First-principles data

[r2SCAN] (10-14)-oriented rhombohedral ScIn(BO3)2 surface in R-3, rhombohedral, top layer half a layer of O, then half a layer of O and ScInB2O2: surface energy = 0.95 J/m2
[r2SCAN] trigonal Tm2O2S in P-3m1, trigonal, neutral V(O) center, O-rich chemical potentials: unrelaxed formation energy = 7.08 eV, change of net moment without 4f moments = 0.0 μB
[r2SCAN] beta-Si3N4 in P6_3/m, hexagonal, Hf(Si)-V(Si) (remark: the host may rearrange around Hf_Si–v_Si(-2); Hf_Si–v_Si(-4) may not be converged; Hf_Si–v_Si can rearrange into a lower defect): transition level above valence band (-2/-4) = 2.12 eV
[r2SCAN+rVV10 with HSE06 band edges] CsCdBr3 in P63/mmc, Cs vacancy (remark: further charges may be stable): zero phonon line (electron capture at charge 0) = 3.27 eV, relaxation energy (electron capture at charge 0) = 1.13 eV, mean phonon energy (electron capture at charge 0) = 16 meV, lower bound on the Huang Rhys factor (electron capture at charge 0) = 70.9, classical barrier to nonradiative capture (electron capture at charge 0) = 1.02 eV, emission peak if radiative (electron capture at charge 0) = 2.15 eV
[r2SCAN] Co2Fe0.5Ti0.5Ga in Fm-3m, cubic, substitutionally disordered alloy: mixing energy = 24.0 meV/atom, interaction parameter = 0.384 eV per shared site, density = 8.43 g/cm³, volume above Vegard's law = -0.5 %
[HSE06] trigonal Ba5Pt2O9 in P321, trigonal, Ba(Pt) center, crystallographic site 2d, x/a = 1/3, y/b = 2/3, z/c = 0.9 (remark: further charges may be stable): transition level above valence band (0/-2) = 0.87 eV, transition level below conduction band (0/-2) = 2.80 eV
[HSE06] cubic Y2O3 in Ia-3, Si on Y's site next to a vacancy of Y (remark: the host may rearrange around Si_Y–v_Y(-4); Si_Y–v_Y(-4) may not be converged): transition level above valence band (-2/-4) = 5.29 eV, transition level below conduction band (-2/-4) = 0.37 eV
[HSE06] monoclinic HfZrO4 in Pc, monoclinic, La(Zr)-Si(Hf), chemically ordered alloy: binding energy (positive if they attract) (Fermi level at mid-gap) = 0.81 eV, binding energy (positive if they attract) (between neutral defects) = 1.01 eV
[r2SCAN] (100)-oriented monoclinic SrIn4 surface in C2/m, monoclinic, top layer SrIn, then In: surface energy = 0.49 J/m2
[r2SCAN+rVV10] orthorhombic SiP in Cmc2_1, orthorhombic, hole trapped by its own lattice distortion (remark: no self-trapped carrier was found): trapping energy = 0.00 eV
[r2SCAN] LaAu2In2 in I4/mmm, (101) surface, ending in half a plane of La over In: surface energy = 1.00 J/m2
[r2SCAN] tetragonal La2O2Te in I4/mmm, tetragonal, neutral V(La) center, La-rich chemical potentials: defect formation energy = 9.61 eV
[r2SCAN+rVV10] (201)-oriented monoclinic BaPd2Se4 surface in P2_1/m, monoclinic, top layer Se (out of BaPdSe), then 3 Se, BaPd (out of BaPdSe) and 2 Pd, from the bulk band edges: electron affinity = 4.42 eV
[HSE06] bixbyite In2O3, Hf(In)-V(In) (remark: shallow levels aren't counted): lowest stable charge = -2 e
[HSE06] wurtzite ZnTe in P63mc, Te vacancy (remark: further charges may be stable): transition level above valence band (+2/0) = 0.91 eV, transition level below conduction band (+2/0) = 1.43 eV, transition level above valence band (0/-2) = 1.61 eV, transition level below conduction band (0/-2) = 0.73 eV
[r2SCAN] (001)-oriented monoclinic GdMoO4Cl surface in C2/m, monoclinic, top layer O, then Mo: outer atoms move out from slab middle (O) = -0.09 Å